DFT results

At the r²SCAN level, CrAu8 (100) [I4/mmm, tetragonal] (t_film = 8.6 Å) shows a net magnetic moment of 0.48 μB per atom.